First-principles data

Q: What does r2SCAN+rVV10 give for a bismuth atom occupying a tellurium lattice site (next to 3 Sc) in Sc<sub>2</sub>GeSb<sub>2</sub>Te<sub>7</sub> [P-3m1] (1 of 21 replaced) (remark: doubtful)?
A: The ΔE<sub>sub</sub> is 2.20 eV.

Task: estimate the DFT (r2SCAN) result for an arsenic atom occupying a tellurium lattice site in KHgTlTe (potassium mercury thallium telluride) [F-43m] (1 of 8 replaced).
Answer: ΔE<sub>sub</sub> 2.20 eV

Q: What does DFT (r2SCAN) give for a cobalt atom occupying an iron lattice site (next to 3 Fe and 5 Si) in Fe<sub>11</sub>Si<sub>5</sub> (iron silicide) [Pm-3m] (1 of 22 replaced) (remark: doubtful: it includes the strain energy of another functional's geometry)?
A: The ΔE<sub>sub</sub> is -0.62 eV.

Task: estimate the hybrid DFT (HSE06) result for a zinc atom occupying a germanium lattice site in VMo<sub>4</sub>GeSi<sub>2</sub> [C2/c] (1 of 4 replaced).
Answer: ΔE<sub>sub</sub> 0.13 eV

Q: What does optPBE-vdW give for a boron atom occupying a carbon lattice site in Hf<sub>2</sub>ZnC (hafnium zinc carbide) [P6<sub>3</sub>/mmc] (1 of 8 replaced) (remark: doubtful: it includes the strain energy of another functional's geometry)?
A: The ΔE<sub>sub</sub> is 1.33 eV.

Q: What does DFT (PBEsol) give for a zinc atom occupying a palladium lattice site in orthorhombic palladium monosilicide (1 of 16 replaced)?
A: The ΔE<sub>sub</sub> is 2.09 eV.

Q: What does DFT (LDA) give for Tl substituting for Zn in InGaZnO4 [R3m] (1 in 4) (remark: doubtful: it includes the strain energy of another functional's geometry)?
A: The ΔE<sub>sub</sub> is 2.78 eV.

Task: estimate the hybrid DFT (HSE06) result for La substituting for Nb in D022 NbAl3 [I4/mmm] (1 in 9).
Answer: ΔE<sub>sub</sub> 3.00 eV

Task: estimate the DFT (PBEsol) result for a gold atom occupying an indium lattice site in silver indium selenide [R-3m] (1 of 7 replaced).
Answer: ΔE<sub>sub</sub> 1.29 eV

Task: estimate the DFT (PBEsol) result for a chlorine atom occupying a selenium lattice site in ordered HgSe<sub>0.25</sub>Te<sub>0.75</sub> [Pmn2<sub>1</sub>] (1 of 4 replaced) (remark: doubtful).
Answer: ΔE<sub>sub</sub> -0.13 eV

Q: What does WC give for Ge substituting for As (site 1 of 2) in In4NAs3 [Amm2] (1 in 12) (remark: doubtful: it includes the strain energy of another functional's geometry)?
A: The ΔE<sub>sub</sub> is 1.05 eV.

Q: What does DFT (LDA) give for a chlorine atom occupying a sulfur lattice site (site 7 of 7) in MgZn<sub>6</sub>S<sub>7</sub> (magnesium zinc sulfide) [R3m] (1 of 21 replaced) (remark: doubtful: it includes the strain energy of another functional's geometry)?
A: The ΔE<sub>sub</sub> is 1.68 eV.